Computed values

the reaction CH3CH(CH3)OH* → CH3C(CH3)OH* + H* on Ru(0001) precovered with 1.9 (Cp) per nm² (1.59 nm² cell) was studied in harmonic transition-state theory on RPBE//rev-vdW-DF2 (remark: any barrier to entering the layer is left out; may be too fast, as any rise to the separated fragments isn't counted), where its log10 of the reactive uptake coefficient at 300 °C, excluding site blocking by the layer equals -17.6.
the reaction MoH2Cp2* → MoH2(Cp)* + (Cp)* on Mo(110) precovered with 10.3 CO per nm² (1.75 nm² cell) was studied in harmonic transition-state theory on r2SCAN+rVV10//rev-vdW-DF2 (remark: the same calculation in rev-vdW-DF2 missed its lab check on clean surfaces' barriers; the saddle has no imaginary mode on a rigid slab; any barrier to entering the layer is left out; may be too fast, as any rise to the separated fragments isn't counted), where its log10 of the reactive uptake coefficient at 300 °C, excluding site blocking by the layer equals 0.0.
the reaction Ir(CH2CHCHCH2)(Cp)* → Ir(CH2CHCCH2)(Cp)* + H* on Ir(111) precovered with 5.6 NH per nm² (periodic surface cell of 1.61 square nanometres) was studied in harmonic transition-state theory on rev-vdW-DF2 (remark: this method missed its lab check on clean surfaces' barriers; the layer has a lower arrangement that the search missed; counts from the reactant's rearranged layer; the top may be too high, as its layer is in a higher form than the reactant's; the search may have missed a lower arrangement of the layer; any barrier to entering the layer is left out; may be too fast, as any rise to the separated fragments isn't counted), where its log10 of the reactive uptake coefficient at 300 °C, excluding site blocking by the layer equals -6.1.
Within harmonic transition-state theory on r2SCAN+rVV10//rev-vdW-DF2, the reaction Rh(C2H4)2(Cp)* → Rh(cyclo[CCHCHCHCH])(C2H4)2* + H* on Rh(211) precovered with 1.7 (Cp) per nm² (periodic surface cell of 1.78 square nanometres) (remark: the same calculation in rev-vdW-DF2 missed its lab check on clean surfaces' barriers; the layer rearranges into a higher form than its reference, and a lower one may exist; the search may have missed a lower arrangement of the layer; the slab's lower magnetic state isn't used; may be too fast, as any rise to the separated fragments isn't counted) is found to have a log10 of the reactive uptake coefficient at 300 °C, excluding site blocking by the layer of 0.0.